{"compound": "TiFe14Ga", "space_group": "Cmmm", "method": "r2SCAN", "largest atomic moment [μB]": 2.82, "magnetisation [T]": 2.07, "size of the spin polarisation at Fermi level [%]": 28}
{"compound": "Co1 O5 Ru1 Sr1", "space_group": "C2/c", "method": "r2SCAN", "largest atomic moment [μB]": 2.57, "magnetisation [T]": 0.11}
{"compound": "ZnNi8Co3(PO4)8", "space_group": "P1", "method": "r2SCAN+U", "remark": "the magnetic order is undecided", "largest atomic moment [μB]": 2.61, "magnetisation [T]": 0.06, "lead of parallel spins over the best other order [meV per magnetic atom]": -5}
{"compound": "La1 O8 Ru1 Sr3 Zn1", "space_group": "Amm2", "method": "r2SCAN+rVV10", "remark": "the magnetic order is undecided", "largest atomic moment [μB]": 1.51, "magnetisation [T]": 0.00, "lead of parallel spins over the best other order [meV per magnetic atom]": -7}
{"compound": "Ir1 O6 W1", "space_group": "P21/c", "method": "r2SCAN", "largest atomic moment [μB]": 0.62, "magnetisation [T]": 0.00, "size of the spin polarisation at Fermi level [%]": 0.00, "lead of parallel spins over the best other order [meV per magnetic atom]": -84}
{"compound": "Co1 Hf1 Sn1", "space_group": "P-62m", "method": "r2SCAN", "largest atomic moment [μB]": 1.24, "magnetisation [T]": 0.00, "size of the spin polarisation at Fermi level [%]": 0.00, "lead of parallel spins over the best other order [meV per magnetic atom]": -73}
{"compound": "Cu3 S8 Sn3", "space_group": "R-3m", "method": "r2SCAN+rVV10", "largest atomic moment [μB]": 0.37, "magnetisation [T]": 0.04, "size of the spin polarisation at Fermi level [%]": 100, "lead of parallel spins over the best other order [meV per magnetic atom]": 15}
{"compound": "In1 Sc1", "space_group": "P4/mmm", "method": "r2SCAN", "largest atomic moment [μB]": 0.40, "magnetisation [T]": 0.00, "size of the spin polarisation at Fermi level [%]": 0.00, "lead of parallel spins over the best other order [meV per magnetic atom]": -4}